Computed values

DFT-r2SCAN gives Au3In2 (P-3m1, trigonal) a calculated E_gap of 0.00 eV.
r2SCAN+U+rVV10 gives Co2TeO6 (P4_2/mnm, tetragonal) a calculated E_gap of 1.59 eV.
r2SCAN+rVV10 gives Ti3RhIr2Bi3 (Imm2, orthorhombic) a calculated E_gap of 1.01 eV.
DFT-HSE06 gives RbNaPtAs2 (Cmcm, orthorhombic) a calculated E_gap of 1.41 eV.
HSEsol predicts that CsNbSe3 (P6_3mc, hexagonal) has a calculated E_gap of 0.51 eV.
DFT-r2SCAN predicts that Ca4BiO(BO3)3 (Cm, monoclinic) has a calculated E_gap of 3.49 eV.
HSEsol predicts that Mg3TeSe2 (R3m) has a calculated E_gap of 2.55 eV.
DFT-HSE06 gives YPd2Bi (Fm-3m, cubic) a calculated E_gap of 0.00 eV.